Simulation summary

MEAM (force field) predicts that CuPt (P4/mmm) (remark: doubtful: the cell and its end members may not have kept one structure) has a ΔE_mix vs. Fm-3m Pt and Fm-3m Cu of -173.0 meV/atom.